First-principles data

We ran rVV10 on trigonal HfS$_4$V [#164] and found that its magnetic moment is 0.17 μB/atom.
When tetragonal SiS2 [I-42d] is calculated with PET-OMat-S (machine-learned potential), the elastic modulus C$_{44}$ is 27.81 GPa, the Voigt-Reuss-Hill Poisson ratio ν$_{VRH}$ is 0.205, the longitudinal wave velocity of the polycrystalline aggregate is 4.631 km s⁻¹, the polycrystalline shear wave velocity is 2.820 km s⁻¹ and the elastic Debye temperature θ$_D$ is 324.9 K.
When tetragonal Cu$_2$HfSn$_4$Zr [#99] is calculated with PET-OMat-S (machine-learned potential), the elastic modulus C$_{44}$ is 37.14 GPa, the Voigt-Reuss-Hill Poisson ratio ν$_{VRH}$ is 0.313, the longitudinal wave velocity of the polycrystalline aggregate is 4.027 km s⁻¹, the polycrystalline shear wave velocity is 2.101 km s⁻¹ and the elastic Debye temperature θ$_D$ is 257.0 K.
When trigonal CMo$_2$ [#164] is calculated with AM05, the N(E) within ~0.4 eV of E$_F$ is 0.512 states/eV per atom.
We ran TASK on a free-standing 2D crystal of S$_2$Sb$_2$Te and found that its E$_{vac}$ − E$_{VBM}$ is 5.99 eV.
When KNaTe [P4/nmm] is calculated with mBJ+SOC (remark: doubtful), the hole conductivity effective mass (directional harmonic mean) is 1.116 m_e.
We ran LAK on orthorhombic Ge$_2$IrNi [#26] (superlattice with 1/1 periodicity) and found that its formation enthalpy is -0.26 eV per atom.
When 4H-SnSe2 [P63mc] is calculated with MVS, the calculated E$_g$ is 1.44 eV. Experiment gives SnSe2 (P-3m1) a band gap of 1.02 eV.